Simulation summary

Crystal, Symmetry, System, Theory, Remark, Energy of substitution [eV]
Ti5Si4, P4_12_12, "Al at the Si position (Al(Si)) (site 2 of 2), 1 out of 16", DFT (r2SCAN), -, 1.25
ZrTiGe, I4/mmm, "Hf at the Ti position (Hf(Ti)), 1 out of 10", r²SCAN+SOC, doubtful: it includes the strain energy of another functional's geometry, 0.33
Ag3PS4 (silver tetrathiophosphate), Pmn2_1, "Cr at the Ag position (Cr(Ag)) (site 1 of 2), 1 out of 12", SCAN+rVV10, doubtful: it includes the strain energy of another functional's geometry, 0.04
AlN (aluminum nitride), P4_2/mnm, "Sc at the Al position (Sc(Al)), 1 out of 32", DFT-PBEsol, -, -0.08
ZrPd2Sb, P6_3/mmc, "Ga at the Sb position (Ga(Sb)), 1 out of 8", DFT (LDA), doubtful: it includes the strain energy of another functional's geometry, -0.31
Pb3Sn2S2Te3, Cm, "In substituting for Sn (next to 3 S and 3 Te), 1 in 6", DFT (LDA), doubtful: it includes the strain energy of another functional's geometry, 0.29
Zr2TiNi4Sb4, I-42m, "P substituting for Sb (site 1 of 2), 1 in 12", optB86b-vdW, -, 0.00
Na2TcI6, R-3, "Te at the I position (Te(I)), 1 out of 24", r²SCAN+rVV10, -, 0.88
LaNiO2, P4/mmm, "C substituting for O, 1 in 16", DFT-PBEsol, doubtful, 5.55
AlSb (aluminum antimonide), F-43m, "Cl at the Sb position (Cl(Sb)), 1 out of 16", r²SCAN+D3(BJ)-ATM, -, 1.77
HfPdZn4, P6/mmm, "Cd at the Zn position (Cd(Zn)), 1 out of 24", hybrid DFT (HSE06), -, 0.54
RuAl2, Fddd, "Br at the Ru position (Br(Ru)), 1 out of 8", rSCAN, doubtful: it includes the strain energy of another functional's geometry, 6.75